Simulation summary

Formula	Symmetry	Case	Method	Remark	Electron affinity χ [eV]
Cl6PbTi	R3	two-dimensional (2D) nanosheet, 1L	rev-vdW-DF2	doubtful	5.70